Simulation summary

Formula; Space group; Case; Theory; Remark; Result
otherwise adsorbate-free GaAs(110) surface; -; reaction Al(CH3)2* → AlCH3* + CH3(g) (desorption of a radical) at a surface As atom, A = 1.35 nm² per surface cell; r2SCAN+rVV10; -; length of the Al-C bond before it breaks 1.95 Å
Ti(CH3)Cl3/C54-TiSi2(111) (Si termination, H precoverage 17.6 nm⁻²); -; in-plane cell area 1.36 nm²; r2SCAN+rVV10//rev-vdW-DF2; "the same calculation in rev-vdW-DF2 missed its lab check on clean surfaces; the surface itself rearranges; the layer rearranges into a higher form than its reference, and a lower one may exist; it may split as it lands; an adsorbed state may be short-lived; the layer has a lower arrangement that the search missed; the search may have missed a lower arrangement of the layer; may include a further rebuilding of the surface"; change in adsorption energy from the clean surface (positive if weaker) 0.27 eV
cubic Ta; Im-3m; isolated [111] nanowire with a diameter of 1.97 nm, made, 48 atoms per unit cell, T = 300 K, transport along the wire axis; PBEsol on rescaled r2SCAN geometries; "not checked against measurements; the k-mesh may miscount a channel"; "ballistic conductance (Fermi level shifted by -0.2 eV) 31.1 G₀; ballistic conductance (Fermi level shifted by -0.1 eV) 29.3 G₀; ballistic conductance (Fermi level shifted by +0.1 eV) 29.2 G₀; ballistic conductance (Fermi level shifted by +0.2 eV) 30.3 G₀"
amorphous InGaO_x (In/Ga = 1/1); -; "O atom (bonded to 3 Ga; 3.79 Å from the defect) at two interstitial H from a split H2 (charge 0; as one H on metal and a hydroxyl; the metals nearest to either H are In at 1.8 Å, Ga at 2.3 Å, In at 2.7 Å, In at 2.7 Å and In at 2.8 Å)"; r²SCAN; "such values missed their lab check; a learned potential made the glass"; "quadrupole coupling C_Q of ¹⁷O 6.12 MHz; field-gradient asymmetry η 0.48"
MgO; Fm-3m; B on Mg's site, charge 0, C3v symmetry, local vibrational mode: the highest of 2; r²SCAN; -; "share of the mode's kinetic energy (on the defect's B) 0.68; share of the mode's kinetic energy (on an O 1.55 Å from the defect's B, the highest in share of 3 such) 0.09; share of the mode's kinetic energy (on an O 1.55 Å from the defect's B, the 2nd highest in share of 3 such) 0.08; share of the mode's kinetic energy (on an O 1.55 Å from the defect's B, the 3rd highest in share of 3 such) 0.07; angle of the motion from a ⟨111⟩ direction (for the defect's B) 6 degrees"
amorphous InZnO_x (In/Zn = 2/1); -; "metal with a share of the trapped electrons at an O vacancy holding one H (charge -1; with two electrons trapped on metals)"; LAK on r2SCAN geometries; "such values missed their lab check, which had only other elements; a learned potential made the glass; most sites may ionize in a larger cell; some sites aren't minima in HSE06; some sites include a lasting rearrangement of the glass; most sites are probably less stable than at charge +1"; "size of the quadrupole coupling C_Q of ¹¹⁵In (mean over 32 sites where that is In) 246 MHz; size of the quadrupole coupling C_Q of ¹¹⁵In (lowest of 32 sites where that is In) 104 MHz; size of the quadrupole coupling C_Q of ¹¹⁵In (highest of 32 sites where that is In) 507 MHz; scatter (1σ) of the size of the quadrupole coupling C_Q of ¹¹⁵In (over 32 sites where that is In) 90 MHz; size of the quadrupole coupling C_Q of ¹¹⁵In (mean over the 5 sites where it's bonded to 3 O) 321 MHz; size of the quadrupole coupling C_Q of ¹¹⁵In (mean over the 8 sites where it's bonded to 3 O and 1 H) 241 MHz"
β-Si3N4; P63/m; C on Si's site next to a vacancy of N, on the N site with 3 Si neighbours at a mean 1.74 Å, net spin 0 μB at charge -1 and 1 μB at charge -2, in a metastable form at charge -1; HISS; such barriers missed their lab check, and real ones can be far lower; "classical capture barrier from the configuration-coordinate curves (electron capture at charge -1) 0.55 eV; Marcus capture barrier (electron capture at charge -1) 0.49 eV"
SiCl3OC(CH3)(CHC(CH3)(O)) adsorbed on Ni/Si-terminated NiSi(010) (axes b < a < c); -; -; rev-vdW-DF2; a lower, chelated state may have been missed; longest Si-Cl bond length within the adsorbate 2.04 Å
t-phase Hf0.5Zr0.5O2 (P42/nmc) with 6.25% Ca (cation-site basis) and 3.12% compensating O vacancies (O-site basis); -; film constrained in plane to the (001) net of the polar phase, biaxially strained by -2%, own lowest-energy orientation, alloy modeled by one Hf15Zr15Ca2O62 SQS; r²SCAN; "the same calculation in r2SCAN+rVV10 missed its lab check; the tetragonal cell is distorted, and is tetragonal only on average"; energy relative to the polar Pca21 film -17.8 meV per formula unit
amorphous oxide with a metal composition of In:Ga:Zn = 3:1:1; -; "O atom (neighbours Zn at 1.85 Å (which has 4 O), Zn at 1.95 Å (4 O), In at 2.15 Å (5 O); 2.55 Å from the defect) at interstitial H (charge -1; as H on metal; nearest metals Zn at 1.6 Å, In at 1.9 Å, In at 2.3 Å, Zn at 3.0 Å and Zn at 3.5 Å)"; LAK ΔSCF on r2SCAN geometries; "not checked against measurements; a learned potential made the glass; usually not the lowest form at this charge; without the cell's charged background, about 0.2 eV higher per unit of positive charge"; core-level O 1s binding-energy shift (relative to its element's mean in the defect-free film) -1.16 eV
tetragonal NbAl3 intermetallic; I4/mmm; interstitial nitrogen (N_i) diffusion, fast-diffusion direction, which lies in the (001) plane, NH3/H2 atmosphere at 1 bar per gas, dilute-limit model excluding compound formation; r2SCAN+rVV10 + harmonic transition-state theory on rescaled r2SCAN geometries and vibrations; not checked against measurements; "log10 of the permeability in atoms/(m s) (100 °C) -9.9; log10 of the permeability in atoms/(m s) (400 °C) 5.1; log10 of the permeability in atoms/(m s) (800 °C) 12.3"
Zn2SnO4 (P4122) with substitutional Ti_Zn on 3.12% of Zn sites, 7.7×10²⁰ /cm³; -; neutral dopant in a periodic supercell, site coordinated by 6 O, undoped r2SCAN lattice parameters, without SOC; r²SCAN; not checked against measurements; dopant scattering potential for electrons (rms matrix element times cell volume, between states 0.63 Å⁻¹ apart and 1.11 eV from the band edge) 13 eV Å³
aqueous-phase rupture of the Si–O linkage by the HF2⁻ ion in aluminum silicate modeled as the cluster SiF3-OAl(OH)2(H2O); -; with 3 extra explicit water molecules and 1 M etchant, via an associative route; ωB97M-V/C-PCM//B3LYP-D4; "this method missed its lab check; another path, with a much lower barrier, may be taken instead; the metal has fewer neighbors than in many solids, so may react far more easily than its film; the metal may hold too few waters; forms with a further bridge, which can be much lower, were left out"; "Gibbs energy barrier at 25 °C (largest rise from the reactants or any minimum reached first) 45.7 kJ/mol; log10 of the Eyring rate per bond in s⁻¹ (25 °C, 1 mol/L of etchant) 4.8"
orthorhombic iridium silicide (IrSi); Pnma; bound Cl–vacancy pair, with the vacancy on the Ir site,, 4 Si and 1 Ir around the Cl atom, energy to form the vacancy counted, Cl2 gas as the Cl source, removed Ir placed in a pure Ir reservoir; PBEsol on rescaled r2SCAN geometries; not checked against measurements; "solution energy (without zero-point energy) 3.07 eV; solution energy (with zero-point energy from r2SCAN) 3.11 eV"
amorphous InZnO_x (In/Zn = 5/1); -; "O atom (neighbours Zn at 1.88 Å (which has 4 O), In at 2.02 Å (5 O), In at 2.08 Å (6 O); 3.49 Å from the defect) at an O vacancy (charge +2; the missing O was bonded to 4 In; nearest metals In at 2.3 Å, In at 2.7 Å, In at 2.7 Å, In at 2.9 Å and In at 3.5 Å)"; r2SCAN with a full core hole; "such values missed their lab check; a learned potential made the glass; includes a lasting rearrangement of the glass"; "shift of the onset of the O K-edge absorption (relative to the same atom without the defect) -0.11 eV; shift of the centroid of the O K-edge absorption (relative to the same atom without the defect) 0.06 eV"
CdI2-type HfS2; -; substitutional cobalt on the hafnium site (Co_Hf); HSE06; this method missed its lab check; "highest stable charge 0.00 e; lowest stable charge -2 e"